tetragonal PtAuAgZn (P4mm), Fe$_\text{Pt}$ center, substituted fraction x = 1/8 by PBEsol -> density of states within about 0.4 eV of the Fermi level 0.358 states/eV per atom, spin polarisation near the Fermi level -20.56 %, net spin moment of the cell 2.882 μB, largest spin moment on one atom 2.873 μB
B3 MgSe, Ti$_\text{Mg}$ center, substituted fraction x = 1/27 by optB88-vdW -> net spin moment of the cell 1.996 μB, largest spin moment on one atom 1.540 μB
monoclinic K$_{2}$PuCl$_{6}$ (C2/m), (1 1 0)-oriented surface, 17.6 Å thick film by BEEF-vdW -> largest spin moment on one atom 4.332 μB
HfAuN, film with its surfaces parallel to the (010) planes, about 10 Å thick, orientation given in the ordered crystal's axes, with silver in place of the outermost gold by TM -> work function 3.62 eV
alpha-NiMoO$_{4}$, Zn$_\text{Ni}$ center (site 2 of 2), substituted fraction x = 1/4 by PBEsol+DMFT -> largest lasting moment of a d shell in the paramagnet 1.832 μB, largest instantaneous moment of a d shell 1.887 μB
Au2Sn3 (R-3c), (10-11) surface, 11.7 Å film by r²SCAN-L -> density of states within about 0.2 eV of the Fermi level 0.466 states/eV per atom
triclinic RbSbF$_{3}$Br (P$\bar{1}$) by SOGGA (remark: doubtful: it includes the strain energy of another functional's geometry) -> formation energy -2.21 eV/atom
Sn2Mo2S5Se3 (Cm) by HISS -> calculated band gap 1.14 eV
tetragonal Na$_{2}$CuN (P4/mmm) by vdW-DF3-opt2 -> density of states within about 0.4 eV of the Fermi level 0.309 states/eV per atom
rhombohedral NaSmTe$_{2}$ (R$\bar{3}$m), (11$\bar{2}$0)-oriented surface, 4.5 Å thick film by PBEsol -> work function 4.89 eV
monoclinic MgSiPAs (Cc), (0 1 0)-oriented surface, 12.4 Å thick film by HSE06 -> surface energy 0.79 J/m2
rhombohedral Co$_{2}$AuSn$_{4}$ (R$\bar{3}$m) by SCAN+rVV10 (remark: doubtful: it includes the strain energy of another functional's geometry) -> formation energy -0.09 eV/atom
orthorhombic YLuNi$_{2}$In$_{4}$ (Amm2) by SOGGA -> volume 19.6 Å³/atom
orthorhombic BaCuGa$_{2}$ (Cmcm), (1 1 0)-oriented surface, 7.8 Å thick film by SOGGA -> density of states within about 0.2 eV of the Fermi level 0.674 states/eV per atom
monoclinic Mo$_{3}$WSb$_{6}$ (Cm) by PBEsol -> calculated band gap 0.00 eV
hexagonal NbW$_{3}$S$_{4}$Se$_{4}$ (P$\bar{6}$m2), neutral W$_\text{Se}$ center (site 2 of 2), 36-atom supercell, referenced to the pure elements by r²SCAN+rVV10 -> formation energy 4.85 eV